First-principles data

SCAN+rVV10 predicts that K₂CaCdBi₂ (#115) (remark: doubtful) has a direction-averaged hole mass m_h (harmonic mean) of 0.146 mₑ.